First-principles data

| formula | space group | case | method | remark | result |
|---|---|---|---|---|---|
| CdSiNSb | P3m1, No. 156 | -0.75% uniaxial strain along [1-100] | GGA-PBE | - | strain energy 0.349 meV per atom; uniaxial stress (+ tensile, − compressive) -0.707 GPa |
| Ag2Ni3Sn2 | C2/m, No. 12 | +0.75% uniaxial strain along [010] | rSCAN | - | theoretical electronic band gap 0.0 eV |
| MgGe3O4 | Amm2 | - | r²SCAN | - | directionally averaged hole effective mass (harmonic mean) 1.365 m_e |
| gallium antimonide-I | - | -1.6% uniaxial strain along [001] | PET-OMat-S (machine-learned potential) | - | average volume per atom 30 Å^3/atom |
| Pb2ZrTiO6 | Amm2 | -2% uniaxial strain along [010] | GGA-PBE | - | maximum first-shell bond length around lead 3.006 angstrom; mean transverse normal strain 2.002 % |
| Pb2HfTiO6 | P4/mmm, No. 123 | - | GGA-PBEsol | - | directionally averaged hole effective mass (harmonic mean) 0.431 m_e |
| NaN3 | C2/m | at 4.5 GPa | rev-vdW-DF2 | doubtful | electron effective mass 1.11 m_e |
| InNbS2Se2 | P3m1 | - | PBE+D3(BJ) | - | heat of formation -0.5 eV atom⁻¹ |
| BaCaZr2O6 | P4/mmm, No. 123 | - | SevenNet-l3i5 (machine-learned potential) | - | modulus of rigidity (Hill average) 71.18 GPa; VRH Young's modulus 184.7 GPa; C11 302.6 GPa; C12 80.20 GPa; C13 73.99 GPa; C33 306.1 GPa |
| NaLiTa2O6 | R3, No. 146 | - | GGA-PBE | without LO-TO splitting | top zone-centre optical mode 905 cm⁻¹ |
| RhNiAl2 | P4/mmm | - | MACE-MPA-0 (machine-learned potential) | without LO-TO splitting | top zone-centre optical mode 367 cm⁻¹ |
| silver cobalt oxide | R-3m, No. 166 | +1.5% uniaxial strain along [0001] | CHGNet 0.3.0+D3(BJ) (machine-learned potential) | - | softest optical mode frequency at q = 0 (negative if unstable) 52.51 cm⁻¹ |